Nb (space group Im-3m), isolated 1.17 nm thick (110) slab, 5-atomic-layer slab, ordered O adsorption on the top side at a coverage of 6.4 × 10¹⁴ atoms/cm²
functional: DFT (r2SCAN)
height of O above the film's highest atom: 1.09 Å
shortest distance from adsorbed O to Nb: 2.08 Å